Simulation summary

Compound & Space group & Theory & Volume [Å³ per atom] \\
\hline
Sc$_{6}$Rh$_{5}$Ge & No. 71 & r2SCAN & 16.9 \\
Zn$_{2}$HgBiI$_{3}$ & No. 6 & SevenNet-0 (machine-learned potential) & 40.1 \\
HfTaSi & No. 46 & HSE06 & 17.2 \\
SnGeSSe3 & Cm & PET-MAD-S 1.6+D3(BJ) (machine-learned potential) & 23.7 \\
IrAsTe & No. 29 & r2SCAN & 19.9 \\
Sr$_{2}$NiSi$_{3}$ & No. 189 & PBEsol & 21.3 \\
V$_{3}$Rh$_{2}$ & No. 139 & r2SCAN & 13.5 \\
GeSiO4 & Pmmm & rigid-ion Morse (force field) & 8.9 \\
Hf$_{4}$ZrSTe$_{9}$ & No. 8 & r²SCAN+D3(BJ) & 30.2 \\
SrRh2 & P63/mmc & r2SCAN & 18.9 \\
Ta$_{12}$Ir$_{3}$Rh & No. 202 & PBEsol & 16.7 \\
FeIr3Zn2 & Cmmm & PET-OMat-S (machine-learned potential) & 13.8 \\
Bi3SbS2Se2Te2 & Cm & r²SCAN+D3(BJ) & 29.6 \\
BaCa3La2N4 & Pm & rev-vdW-DF2 & 23.1 \\
Y$_{3}$Ge$_{2}$Si$_{2}$ & No. 12 & r2SCAN & 21.2 \\
AlSiP & No. 8 & BEEF-vdW & 20.8 \\